A (1 0 0) slab of tetragonal Al$_{4}$RhY$_{2}$Ge$_{2}$ (I4/mmm) (6.2 Å thick) was studied in SevenNet-0 (machine-learned potential), where its specific surface energy equals 1.03 J m⁻². Within r2SCAN+rVV10, a neutral Mn-site vacancy in orthorhombic MnHf$_{3}$N (Cmcm) (supercell size: 30 atoms) is found to have a density of states N(E) averaged over approximately E$_{F}$ ± 0.4 eV of 0.749 states/eV per atom. monoclinic Al$_{2}$InSc$_{3}$N$_{6}$ (Pm) was studied in HSE06, where its calculated widest band gap in the vicinity of the Fermi level equals 2.244 eV and its calculated E$_{gap}$ (HOMO-LUMO) equals 2.244 eV. Cr incorporated on the Sb sublattice in rhombohedral SnSb$_{2}$Te$_{4}$ (R-3m) (substituted fraction x = 1/8) was studied in r2SCAN+rVV10, where its net μ$_{spin}$ per cell equals 3 μB and its max. atomic spin moment m$_{s}$ equals 3.382 μB. Within GGA-PBEsol, P incorporated on the S sublattice (site 2 of 5) in a sheet of Sn$_{4}$ZrS$_{10}$ (substituted fraction x = 1/20) (remark: doubtful) is found to have a substitution energy E$_{sub}$ of 2.29 eV. A neutral Te antisite on the Hg site (site 2 of 4) in monoclinic Hg$_{6}$SeTe$_{5}$ (P2) (pure-element reservoirs, 24-atom supercell) was studied in GGA-PBEsol, where its formation enthalpy equals 1.00 eV. Within HISS, a neutral O interstitial in Mo3S3Se2Te (P1) (36-atom cell) is found to have a calculated widest band gap in the vicinity of the Fermi level of 1.429 eV and a calculated E$_{gap}$ (HOMO-LUMO) of 1.429 eV. Within MS1, monoclinic Al$_{3}$Ag$_{8}$ (C2/m) is found to have a density of states N(E) averaged over approximately E$_{F}$ ± 0.4 eV of 0.256 states/eV per atom. orthorhombic ordered Ga$_{0.75}$Al$_{0.25}$N (Fmm2) was studied in DD-RSH-CAM, where its calculated widest band gap in the vicinity of the Fermi level equals 4.229 eV and its calculated E$_{gap}$ (HOMO-LUMO) equals 4.229 eV. When Ga0.75Al0.25N (alloy, amorphous) is measured, the optical gap is 4.1 eV (film, from transmission cutoff near 300 nm, UV-visible transmission). A (11-20) surface slab of InCdSbSe (~9 Å thick, indexed on the ordered crystal's axes) was studied in mTASK, where its CBM depth below vacuum equals 3.01 eV. tetragonal CdPd$_{2}$Dy$_{2}$ (P4/mbm) was studied in GGA-PBEsol, where its calculated energy band gap equals 0.00 eV. A neutral Zn antisite on the Ga site in tetragonal GaZn$_{2}$ (I4/mmm) (supercell size: 27 atoms) was studied in GGA-PBEsol, where its density of states N(E) averaged over approximately E$_{F}$ ± 0.4 eV equals 0.245 states/eV per atom. Within HSE06, P incorporated on the S sublattice in tetragonal HgCuAgGeS$_{4}$ (I-4) (substituted fraction x = 1/16) (remark: doubtful: it includes the strain energy of another functional's geometry) is found to have a substitution energy E$_{sub}$ of 1.51 eV. A (0001) slab of trigonal RhIr$_{2}$ (P-3m1) (13.2 Å thick) was studied in HSE06, where its workfunction equals 5.53 eV. Within GGA-PBEsol, Cr incorporated on the W sublattice in tetragonal Cu$_{2}$Pd$_{3}$W (P4/mmm) (substituted fraction x = 1/4) is found to have a density of states N(E) averaged over approximately E$_{F}$ ± 0.4 eV of 0.676 states/eV per atom, a spin polarisation in the vicinity of the Fermi level of -2.11 % and a max. atomic spin moment m$_{s}$ of 1.810 μB. Within HSEsol, a neutral Ca antisite on the Au site in tetragonal Al$_{2}$AuPtCa (P4/nmm) (supercell size: 30 atoms) is found to have a density of states N(E) averaged over approximately E$_{F}$ ± 0.4 eV of 0.422 states/eV per atom. Within GGA-PBEsol, TiPdCuIn (F-43m) is found to have an elastic stiffness c44 of 81.44 GPa and a Voigt-Reuss-Hill Poisson ratio ν$_{VRH}$ of 0.388. A sheet of NbWSSe3 (Pmn21) (4 layers) was studied in LDA (remark: doubtful), where its workfunction equals 5.80 eV. Within r²SCAN, Bi substituting for Sn (next to 1 Ge and 3 Sn) in Sn5Ge4Si3 (Cm) (1 in 15) is found to have a density of states N(E) averaged over approximately E$_{F}$ ± 0.4 eV of 0.199 states/eV per atom. Within HSE06, Bi incorporated on the Te sublattice (5-fold site) in monoclinic Fr$_{2}$Te$_{3}$ (Cc) (substituted fraction x = 1/18) is found to have a calculated widest band gap in the vicinity of the Fermi level of 0.596 eV. Within r²SCAN, W substituting for Ta in Ta2RuCo5 (Cmmm) (1 in 8) is found to have a density of states N(E) averaged over approximately E$_{F}$ ± 0.4 eV of 0.886 states/eV per atom. Within r2SCAN+SOC, a (1 0 0) slab of orthorhombic Zn$_{2}$MoHf$_{2}$ (Cmmm) (3.6 Å thick) (remark: doubtful: it includes the strain energy of another functional's geometry) is found to have a specific surface energy of 1.93 J m⁻². A neutral Te-site vacancy (next to 2 Nb and 3 Te) in a sheet of NbGeTe$_{4}$ (supercell size: 36 atoms) was studied in GGA-PBEsol, where its geometric thickness (center to center of the outermost atoms) equals 7.414 Å, its average nearest-neighbor outward relaxation at the defect site equals -0.039 Å and its maximum host-atom displacement equals 0.656 Å. Au2Cu3AgIn8 (P1) was studied in GGA-PBEsol, where its formation energy equals -0.08 eV atom⁻¹.